According to MACE-MPA-0 (machine-learned potential), an antimony atom occupying a magnesium lattice site (SbMg) (site 2 of 3) in Al$_2$Mg$_3$O$_6$ [R3m] (1/12 substitution) has a substitution energy E$_{sub}$ of 5.55 eV.

At the PBE level, a sulfur atom occupying a nitrogen lattice site (SN) (site 2 of 2) in beta-Ge$_3$N$_4$ (1/16 substitution) (remark: doubtful) shows a substitution energy E$_{sub}$ of 2.30 eV.

According to PBE, Ge substituting for As in zinc-blende GaAs [F-43m] (1 in 16) (remark: doubtful: it includes the strain energy of another functional's geometry) has a substitution energy E$_{sub}$ of 1.06 eV.

According to PET-MAD-S 1.6 (machine-learned potential), a molybdenum atom occupying a niobium lattice site (MoNb) (next to 6 N) in Nb$_2$TaCN$_2$ [P3m1] (1/8 substitution) has a substitution energy E$_{sub}$ of 1.56 eV.

At the PBE level, a tantalum atom occupying a titanium lattice site (TaTi) in H-phase AlTi$_2$C (1/16 substitution) (remark: doubtful: it includes the strain energy of another functional's geometry) shows a substitution energy E$_{sub}$ of 0.05 eV.

According to r2SCAN, an aluminum atom occupying a titanium lattice site (AlTi) (site 1 of 2) in ordered Hf$_{0.25}$Zr$_{0.25}$Ti$_{0.5}$Se$_2$ [Pmm2] (1/4 substitution) (remark: doubtful: it includes the strain energy of another functional's geometry) has a substitution energy E$_{sub}$ of 1.80 eV.

According to PBE, a cadmium atom occupying an aluminum lattice site (CdAl) in ordered InAl$_{0.5}$Ga$_{0.5}$O$_3$ [R3] (1/4 substitution) has a substitution energy E$_{sub}$ of 6.58 eV.

According to PBE, a rhodium atom occupying a molybdenum lattice site (RhMo) in Al$_2$CoMo [P4/mmm] (1/8 substitution) has a substitution energy E$_{sub}$ of -1.30 eV.

At the PBE level, a copper atom occupying a germanium lattice site (CuGe) (site 4 of 4) in ordered GeS$_{0.5}$Te$_{0.5}$ [Cm] (1/16 substitution) (remark: doubtful: it includes the strain energy of another functional's geometry) shows a substitution energy E$_{sub}$ of 0.57 eV.

At the r2SCAN level, a gold atom occupying a cadmium lattice site (AuCd) in Cd$_2$SrPAs [P4mm] (1/12 substitution) shows a substitution energy E$_{sub}$ of 0.58 eV.

At the PET-OMat-S (machine-learned potential) level, an iron atom occupying a niobium lattice site (FeNb) in WNbS$_4$ [R3m] (1/4 substitution) (remark: doubtful: it includes the strain energy of another functional's geometry) shows a substitution energy E$_{sub}$ of 1.72 eV.

According to revTPSS, a phosphorus atom occupying a boron lattice site (PB) in Nb$_3$B$_2$ [P4/mbm] (1/12 substitution) (remark: doubtful: it includes the strain energy of another functional's geometry) has a substitution energy E$_{sub}$ of -0.54 eV.

According to PBEsol, a silver atom occupying a cadmium lattice site (AgCd) in ordered Mg$_{0.25}$Cd$_{0.25}$Zn$_{0.5}$O [Amm2] (1/4 substitution) has a substitution energy E$_{sub}$ of 2.52 eV.

According to PBEsol, a gold atom occupying a zinc lattice site (AuZn) (site 3 of 3) in Zn$_3$Mg$_3$S$_5$Se [P3m1] (1/9 substitution) has a substitution energy E$_{sub}$ of 2.32 eV.

At the r2SCAN+D3(BJ)-ATM level, a nitrogen atom occupying an oxygen lattice site (NO) (3-fold site) in ordered Mg$_{0.5}$Zn$_{0.5}$GeO$_3$ [R3] (1/24 substitution) (remark: doubtful: it includes the strain energy of another functional's geometry) shows a substitution energy E$_{sub}$ of 4.93 eV.

At the LDA level, a germanium atom occupying an arsenic lattice site (GeAs) (next to 3 Al and 1 In) in Al$_2$InAs$_3$ [C222] (1/12 substitution) shows a substitution energy E$_{sub}$ of 1.59 eV.

At the PBEsol level, Zn substituting for Ga in ScGaAl2N4 [Pm] (1 in 4) (remark: doubtful: the cell isn't fully relaxed) shows a substitution energy E$_{sub}$ of 2.64 eV.

At the PBEsol level, a nickel atom occupying a platinum lattice site (NiPt) in L12 Au$_3$Pt [Pm$\bar{3}$m] (1/8 substitution) shows a substitution energy E$_{sub}$ of 0.21 eV.

According to LDA, Al substituting for Ge (site 1 of 9) in Ge3Si [P1] (1 in 27) (remark: doubtful: it includes the strain energy of another functional's geometry) has a substitution energy E$_{sub}$ of 0.39 eV.

According to PET-MAD-S 1.6 (machine-learned potential), In substituting for Si (site 1 of 3) in 6H-SiC [P63mc] (1 in 24) has a substitution energy E$_{sub}$ of 4.22 eV.

According to r2SCAN, an antimony atom occupying a cadmium lattice site (SbCd) in Zn$_2$CdS$_3$ [P3m1] (1/4 substitution) has a substitution energy E$_{sub}$ of 3.15 eV.

According to r2SCAN, an aluminum atom occupying a zinc lattice site (AlZn) (site 2 of 2) in ordered Cd$_{0.25}$Hg$_{0.25}$Zn$_{0.5}$S [P3m1] (1/8 substitution) has a substitution energy E$_{sub}$ of 0.54 eV.

According to rev-vdW-DF2, an aluminum atom occupying a germanium lattice site (AlGe) in GeBi$_2$Te$_4$ [R$\bar{3}$m] (1/4 substitution) has a substitution energy E$_{sub}$ of -0.18 eV.

At the r2SCAN level, a tellurium atom occupying an arsenic lattice site (TeAs) (site 1 of 2) in ordered InP$_{0.25}$As$_{0.75}$ [Pmm2] (1/12 substitution) (remark: doubtful: it includes the strain energy of another functional's geometry) shows a substitution energy E$_{sub}$ of 0.77 eV.

According to r2SCAN+rVV10, a bromine atom occupying a tellurium lattice site (BrTe) (site 2 of 5) in SnGeSb$_2$Te$_5$ [Cm] (1/20 substitution) (remark: doubtful: it includes the strain energy of another functional's geometry) has a substitution energy E$_{sub}$ of -0.92 eV.

At the AM05 level, Bi substituting for Ge in GeSiC2 [P-4m2] (1 in 8) (remark: doubtful: it includes the strain energy of another functional's geometry) shows a substitution energy E$_{sub}$ of 4.39 eV.

According to LDA, Al substituting for Si in tetragonal WSi2 [I4/mmm] (1 in 18) has a substitution energy E$_{sub}$ of 0.21 eV.

According to PBE, a hafnium atom occupying a titanium lattice site (HfTi) in NbTiSi$_4$ [F222] (1/6 substitution) (remark: doubtful: it includes the strain energy of another functional's geometry) has a substitution energy E$_{sub}$ of 0.18 eV.

At the PBEsol level, Mo substituting for Zr in ZrTi2N3 [P-3m1] (1 in 4) shows a substitution energy E$_{sub}$ of 2.75 eV.

At the PBEsol level, Al substituting for Ge (next to 6 Co and 3 Ti) in Ti3Co3Ge2Si [P3] (1 in 6) shows a substitution energy E$_{sub}$ of 0.55 eV.

At the LDA level, I substituting for Te in MgZn3S3Te [P3m1] (1 in 4) (remark: doubtful: it includes the strain energy of another functional's geometry) shows a substitution energy E$_{sub}$ of 0.46 eV.

According to optB88-vdW, a fluorine atom occupying an oxygen lattice site (FO) (next to 2 Hf) in ordered Hf$_{0.5}$Zr$_{0.5}$O$_2$ [P$\bar{4}$m2] (1/16 substitution) (remark: doubtful: it includes the strain energy of another functional's geometry) has a substitution energy E$_{sub}$ of 1.81 eV.